According to GGA-PBEsol, a neutral Si antisite on the Sn site in tetragonal ordered Si0.5Ge0.25Sn0.25 [P-4m2] (cell size N_atoms = 32) has a calculated E_LUMO − E_HOMO of 0.152 eV.

According to r²SCAN, hexagonal WSTe [P-6m2] has a calculated E_LUMO − E_HOMO of 0.030 eV.

At the SCAN level, a neutral Be antisite on the Si site in orthorhombic ZrBeSi [Cmcm] (24-atom supercell, +0.75% in-plane biaxial strain, (10-10)-oriented in the ordered crystal's frame) shows a calculated E_LUMO − E_HOMO of 0.000 eV.

According to GGA-PBEsol, an O-for-N substitution (next to 4 Sc and 2 Y) in tetragonal YScN2 [P4/mmm] (1 out of 16) has a calculated E_LUMO − E_HOMO of 0.000 eV.